First-principles data

4H-Au by PBEsol + spin-orbit coupling → intraband plasma frequency Ωp 8.3 eV, ⟨v_F²⟩^(1/2) 1.20 ×10⁶ m/s, logarithmic average phonon frequency ω_log 8.6 meV, Allen–Dynes root-mean-square phonon frequency ω2 10 meV, product λ⟨ω²⟩ of electron-phonon coupling strength and mean-square phonon energy 23 meV², phonon energy ħω where cumulative λ(ω) reaches λ/2 9.0 meV; vs experiment: Au (Fm-3m): plasma energy = 9 eV (Drude, interband term separate)
D03 LaMg₃ by r2SCAN → intraband plasma frequency Ωp 4.1 eV, ⟨v_F²⟩^(1/2) 0.61 ×10⁶ m/s, sum of the spin-up and spin-down DOS at the Fermi energy 0.47 per eV per atom, dimensionless electron–phonon coupling (EPC) strength λ 0.29, electron–phonon transport coupling constant λtr 0.30, phonon energy at 50% of the integrated transport EPC strength λtr 10 meV
C14 YMg₂ [P6₃/mmc, No. 194] by r2SCAN → intraband plasma frequency Ωp 3.3 eV, ⟨v_F²⟩^(1/2) 0.35 ×10⁶ m/s, sum of the spin-up and spin-down DOS at the Fermi energy 0.87 per eV per atom, dimensionless electron–phonon coupling (EPC) strength λ 0.36, electron–phonon transport coupling constant λtr 0.37, phonon energy at 50% of the integrated transport EPC strength λtr 12 meV
HP-LaPtSn by r2SCAN → intraband plasma frequency Ωp 2.1 eV, ⟨v_F²⟩^(1/2) 0.39 ×10⁶ m/s, sum of the spin-up and spin-down DOS at the Fermi energy 0.25 per eV per atom, dimensionless electron–phonon coupling (EPC) strength λ 0.18, electron–phonon transport coupling constant λtr 0.20, phonon energy at 50% of the integrated transport EPC strength λtr 9.2 meV
Sc₃Cu₃GeSi₂ [P-62m, No. 189] by r2SCAN → plasma frequency along the a axis 1.8 eV, ωp (E ∥ c) 2.8 eV
MgNb2B6 [P6/mmm] by r2SCAN → intraband plasma frequency Ωp 4.5 eV, ⟨v_F²⟩^(1/2) 0.64 ×10⁶ m/s, sum of the spin-up and spin-down DOS at the Fermi energy 0.17 per eV per atom, dimensionless electron–phonon coupling (EPC) strength λ 0.31, electron–phonon transport coupling constant λtr 0.31, phonon energy at 50% of the integrated transport EPC strength λtr 29 meV
Ti₂CN [P4/mmm, No. 123] by r2SCAN → plasma frequency along the a axis 5.8 eV, ωp (E ∥ c) 6.2 eV
RhTe [P63/mmc] by r2SCAN → plasma frequency along the a axis 5.2 eV, ωp (E ∥ c) 6.7 eV